DFT results

Calculations on RbTlS4 [P1] with r2SCAN+rVV10 shifted to the HSE06 gap yield a real part of the refractive index at 589 nm with the electric field 42° off the b axis of 2.40, an index of refraction at 589 nm along a principal axis tilted 40° from a of 2.57 and a n(589 nm) at 51° from c of 2.82.

With r2SCAN+rVV10 shifted to the HSE06 gap, we obtain for CsAgB2Br8 [P-3] a no(589 nm) of 1.93 and an index of refraction along c at a wavelength of 589 nm of 1.92.

Calculations on RbCrMo2O8 [P-3m1] with r2SCAN+U shifted to the HSE06 gap yield a no(589 nm) of 1.95 and an index of refraction along c at a wavelength of 589 nm of 1.94.

With r2SCAN shifted to the HSE06 gap+SOC, we obtain for TlCaLaCl6 [P-31c] a no(589 nm) of 1.76 and an index of refraction along c at a wavelength of 589 nm of 1.73.

With r2SCAN shifted to the HSE06 gap, we obtain for SrAgBiF6 [P42nm] a no(589 nm) of 1.58 and an index of refraction along c at a wavelength of 589 nm of 1.62.

With r2SCAN shifted to the HSE06 gap, we obtain for Bi2CdO6 [P321] a no(589 nm) of 2.58 and an index of refraction along c at a wavelength of 589 nm of 2.39.

Calculations on ScSbS3 [P2_1/m] with r2SCAN+rVV10 shifted to the HSE06 gap yield a n(589 nm) at 16° from c of 3.03, a refractive index nb at 589 nm of 3.39 and an index of refraction at 589 nm along a principal axis tilted 16° from a of 3.56.

With r2SCAN+rVV10 shifted to the HSE06 gap, we obtain for Ba3La2UP6 [C2/m] an index of refraction at 589 nm along a principal axis tilted 4° from a of 3.49, an index of refraction at 589 nm almost perpendicular to the ab-plane of 3.35 and a refractive index nb at 589 nm of 3.82.

Calculations on ZrCl2 [P-1] with r2SCAN+rVV10 shifted to the HSE06 gap yield an index of refraction at 589 nm along a principal axis tilted 27° from a of 2.30, a n(589 nm) at 34° from c of 2.87 and a real part of the refractive index at 589 nm with the electric field 52° off the b axis of 3.25.

With r2SCAN+U shifted to the HSE06 gap, we obtain for Na4Y3VO8 [C2/m] a n(589 nm) at 46° from c of 1.77, an index of refraction at 589 nm along a principal axis tilted 11° from a of 1.86 and a refractive index nb at 589 nm of 1.89.

With r2SCAN+U shifted to the HSE06 gap, we obtain for AgNiInF6 [P-31c] a no(589 nm) of 1.55 and an index of refraction along c at a wavelength of 589 nm of 1.53.

With r2SCAN shifted to the HSE06 gap, we obtain for SrCaBiCmO6 [P-1] an index of refraction at 589 nm almost perpendicular to the ab-plane of 2.25, an index of refraction at 589 nm along a principal axis tilted 36° from a of 2.27 and a real part of the refractive index at 589 nm with the electric field 36° off the b axis of 2.33.

Calculations on LaCoAsO6 [C2] with r2SCAN+U shifted to the HSE06 gap yield a n(589 nm) at 21° from c of 2.18, an index of refraction at 589 nm along a principal axis tilted 22° from a of 2.35 and a refractive index nb at 589 nm of 2.39.

With r2SCAN+rVV10 shifted to the HSE06 gap, we obtain for C12H12B2N4 [P2_1/c] a refractive index nb at 589 nm of 1.67, an index of refraction at 589 nm along a principal axis tilted 20° from a of 1.88 and a n(589 nm) at 20° from c of 2.32.

With r2SCAN+U shifted to the HSE06 gap, we obtain for PbVWO6 [C2] a n(589 nm) at 27° from c of 2.28, a refractive index nb at 589 nm of 2.39 and an index of refraction at 589 nm along a principal axis tilted 29° from a of 2.52.

Calculations on CsTlSiS3 [P-1] with r2SCAN+rVV10 shifted to the HSE06 gap yield an index of refraction at 589 nm along a principal axis tilted 10° from a of 2.22, a real part of the refractive index at 589 nm with the electric field 21° off the b axis of 2.24 and a n(589 nm) at 24° from c of 2.39.

With r2SCAN shifted to the HSE06 gap, we obtain for CsKHfO3 [Cmcm] a refractive index along the a axis at 589 nm of 1.75, a refractive index nb at 589 nm of 1.81 and an index of refraction along c at a wavelength of 589 nm of 1.80.

Calculations on KH3Se2O8 [P21/c] with r2SCAN shifted to the HSE06 gap yield a n(589 nm) at 7° from c of 1.57, a refractive index nb at 589 nm of 1.62 and a n(589 nm) nearly ⊥ bc of 1.64.

With r2SCAN shifted to the HSE06 gap, we obtain for Ba3In2O5Te [P4/mmm] a no(589 nm) of 2.32 and an index of refraction along c at a wavelength of 589 nm of 2.60.

With r2SCAN shifted to the HSE06 gap, we obtain for HfTaN3 [Pnma] a refractive index along the a axis at 589 nm of 3.86, a refractive index nb at 589 nm of 4.17 and an index of refraction along c at a wavelength of 589 nm of 3.32.

Calculations on Na4AgTeO6 [C2/c] with r2SCAN shifted to the HSE06 gap yield an index of refraction at 589 nm along a principal axis tilted 17° from a of 1.87, a refractive index nb at 589 nm of 1.98 and a n(589 nm) at 30° from c of 2.25.

With r2SCAN+rVV10 shifted to the HSE06 gap, we obtain for SrCeAs2 [P63/mmc] a no(589 nm) of 4.26 and an index of refraction along c at a wavelength of 589 nm of 3.53.

With r2SCAN+rVV10 shifted to the HSE06 gap, we obtain for RbUO3I [P2_1/m] an index of refraction at 589 nm along a principal axis tilted 15° from a of 1.97, a n(589 nm) at 27° from c of 2.19 and a refractive index nb at 589 nm of 2.26.

With r2SCAN+U shifted to the HSE06 gap, we obtain for Tl2Mn(H2P2O7)2·2H2O [P-1] a real part of the refractive index at 589 nm with the electric field 58° off the b axis of 1.63, a real part of the refractive index at 589 nm with the electric field 46° off the b axis of 1.64 and a n(589 nm) at 26° from c of 1.67.

With r2SCAN+U shifted to the HSE06 gap, we obtain for CsSrCrO4 [P21/m] a refractive index nb at 589 nm of 1.80, an index of refraction at 589 nm almost perpendicular to the ab-plane of 1.80 and an index of refraction at 589 nm along a principal axis tilted 9° from a of 1.83.

Calculations on C13H15F3N2OS [P2_1] with r2SCAN+rVV10 shifted to the HSE06 gap yield a n(589 nm) at 13° from c of 1.60, a refractive index nb at 589 nm of 1.62 and an index of refraction at 589 nm along a principal axis tilted 12° from a of 1.72.

With r2SCAN+rVV10 shifted to the HSE06 gap, we obtain for K3Sm2AcTe6 [C2/m] a n(589 nm, E ⊥ ab) of 2.55, a refractive index nb at 589 nm of 2.81 and a refractive index along the a axis at 589 nm of 2.82.

With r2SCAN+rVV10 shifted to the HSE06 gap, we obtain for K6WP4 [P63mc] a no(589 nm) of 3.17 and an index of refraction along c at a wavelength of 589 nm of 2.98.

With r2SCAN+rVV10 shifted to the HSE06 gap, we obtain for LiBiGe3Te5 [R3m] a no(589 nm) of 6.01 and an index of refraction along c at a wavelength of 589 nm of 7.05.

Calculations on LaAg5F8 [I-4m2] with r2SCAN shifted to the HSE06 gap yield a no(589 nm) of 1.80 and an index of refraction along c at a wavelength of 589 nm of 1.78.

With r2SCAN+rVV10 shifted to the HSE06 gap, we obtain for BiAuO3 [Pnma] a refractive index along the a axis at 589 nm of 2.50, a refractive index nb at 589 nm of 2.94 and an index of refraction along c at a wavelength of 589 nm of 3.03.

Calculations on Tb2CBrCl [P3m1] with r2SCAN+rVV10 shifted to the HSE06 gap yield a no(589 nm) of 2.33 and an index of refraction along c at a wavelength of 589 nm of 2.60.